Calculated properties

Experiment gives MgAl2O4 (Fd-3m) a = 8.08 Å and a density of 3.55 g/cm³ (spinel, specific gravity of mineral). At the r²SCAN level, MgAl2O4 spinel [Fd-3m] shows a lattice constant a of 8.084 Å, a density of 3.577 g/cm³, a mean distance to the nearest neighbour of 1.921 Å, a shortest distance from Al to its first shell of neighbours of 1.918 Å and a longest distance from Al to its first shell of neighbours of 1.918 Å.